formula	case	theory	remark	BE(C 1s) relative to E_vac of the surface prior to adsorption (single-line experimental calibration) [eV]
hydroxylated (0001) surface of hexagonal La2O3 with 10.0 OH groups per nm²	C atom (in CH3Al; bonded to 3 H and Al) of the adsorbed product of the step O-H* + O-AlMe2* → (O)2AlMe* + CH4 (earlier: AlMe3 monomer binds at O-H and loses Me as CH4), coverage 0.83 per nm²	r2SCAN ΔSCF on r2SCAN+rVV10 geometries	its lab check passed, but had no case like this; one of several forms of this termination; the surface is metastable, as it has a lower form; the product may have lower forms; a little less sure, as it converged slowly	287.27